Computed values

DFT-r2SCAN gives Mg₃Zn₂In [No. 123] an a-axis length of 3.253 Å, a cell length c of 10.88 Å, a D_calc of 4.593 g/cm3, a mean NN distance of 2.878 Å and a shortest interatomic distance of 2.811 Å.
DFT-r2SCAN predicts that a substitutional Ni impurity at the Pd site (NiPd) in La₆Rh₄Pd [No. 121] (1 in 4) has an a-axis length of 5.790 Å, a cell length c of 16.72 Å, a doped-site bond distance d_avg, averaged over the 8 nearest neighbours of 2.791 Å and a volumetric strain based on volume per atom of -0.504 %.